- Ag4Au4Sn (space group No. 44): GGA-PBEsol volume per atom 17.4 Å³/atom
- LuHOSe (space group P21/m): B3PW91 computed band-gap energy 3.57 eV
- NbPt2S8Sn (space group No. 12), neutral S vacancy (site 3 of 4), 24-site supercell, all Δμ = 0 relative to the elemental phases: LDA (remark: doubtful: it includes the strain energy of another functional's geometry) defect formation energy 2.46 eV
- (11-20)-oriented LiO3Sb surface (space group No. 167), film 10.4 angstroms in thickness: PET-OMAD-S (machine-learned potential) γ_surf 1.44 J/m2
- Fe8Ga (space group No. 71): GGA-PBEsol density of states within about 0.4 eV of the Fermi energy 1.007 states/eV per atom, spin polarisation of the electronic states near the Fermi level 18.71 %, largest local magnetic moment (spin contribution) 2.167 μ_B
- (010)-oriented AuCaInMg surface (space group No. 36), film 10.4 angstroms in thickness: PET-OMAD-S (machine-learned potential) γ_surf 0.68 J/m2
- Pt2Ni3CuAl6 (space group Amm2), neutral Al vacancy (next to 6 Al, 4 Ni and 4 Pt), 24-atom cell: BEEF-vdW density of states within about 0.4 eV of the Fermi energy 0.372 states/eV per atom
- ordered ZrI0.5Br2.5 (space group No. 38), neutral Br vacancy (site 2 of 3), 32-site supercell, all Δμ = 0 relative to the elemental phases: r2SCAN+D3(BJ) defect formation energy 4.16 eV
- Ga2LaPd2Sc (space group No. 164): PET-MAD-S 1.6 (machine-learned potential) (remark: without LO-TO splitting) highest Γ-point phonon frequency 208 cm^-1
- InAl2As2Sb (space group P3m1), Zn substituting for In (next to 1 As and 3 Sb), 1 in 8: r²SCAN (remark: doubtful: the moment doesn't fit the electron count, so bands are partly filled on this k-mesh) total spin magnetic moment of the cell 0.556 μ_B, largest local magnetic moment (spin contribution) 0.046 μ_B
- HfS2SnTe2 (space group No. 8), neutral Sn vacancy (next to 2 S and 4 Te), calculated in a cell of 36 atoms: rev-vdW-DF2 density of states within about 0.4 eV of the Fermi energy 0.281 states/eV per atom
- Ag2MgS4Si (space group No. 121): MACE-MPA-0+D3(BJ) (machine-learned potential) softest optical mode frequency at q = 0 (negative if unstable) 41.29 cm^-1
- TiS3 (space group P21/m), Sc substituting for Ti, 1 in 8: LDA (remark: doubtful: it includes the strain energy of another functional's geometry) ΔE_sub -0.11 eV
- FNdS (space group No. 129): PBEsol+SOC total magnetic moment per atom 0.99 μB/atom
- B8Fe7Mn (space group No. 8): GGA-PBEsol density of states within about 0.4 eV of the Fermi energy 0.740 states/eV per atom, spin polarisation of the electronic states near the Fermi level -62.40 %, largest local magnetic moment (spin contribution) 1.661 μ_B, enthalpy of mixing ΔH_mix from the Pnma end members MnB and FeB -2.578 meV/atom
- CoNiCu4 (space group P3m1): r²SCAN total magnetic moment per atom 0.42 μB/atom
- A15 V3Pd (space group Pm-3n), Hf substituting for Pd, 1 in 8: r²SCAN lattice parameter along the a axis 4.805 angstrom, doped-site bond distance d_avg, averaged over the 12 nearest neighbours 2.730 angstrom, change in average atomic volume 1.525 %
- BiCdZr (space group No. 129): BEEF-vdW computed band-gap energy 0.00 eV
- Cd8S7Se (space group P3m1): r²SCAN computed maximum bandgap in the neighbourhood of the Fermi energy 1.254 eV, computed energy gap between occupied and unoccupied states 1.254 eV
- CaSnSr2Te4 (space group No. 10), neutral Sr vacancy (site 1 of 2), 32-site supercell, all Δμ = 0 relative to the elemental phases: GGA-PBEsol defect formation energy 4.57 eV
- Ti6FeGe2 (space group P-62m), neutral Ti vacancy (13-fold site), 27-atom cell: GGA-PBEsol density of states within about 0.4 eV of the Fermi energy 1.087 states/eV per atom
- CoFe3Nb2 (space group No. 166): r²SCAN density of states within about 0.4 eV of the Fermi energy 0.960 states/eV per atom, spin polarisation of the electronic states near the Fermi level 13.49 %, largest local magnetic moment (spin contribution) 2.582 μ_B
- Ca2Ge3MgPt4 (space group No. 21), Ni dopant on a Pt site (site 2 of 3), substitution level 1/12: r²SCAN (remark: doubtful: the cells may differ in a second way, such as a distortion that only some of them made, so their differences needn't come from the stated change) density of states within about 0.4 eV of the Fermi energy 0.490 states/eV per atom
- (101)-oriented Al8Rh surface (space group No. 139), film 10.7 angstroms in thickness: r²SCAN density of states within about 0.2 eV of the Fermi energy 0.387 states/eV per atom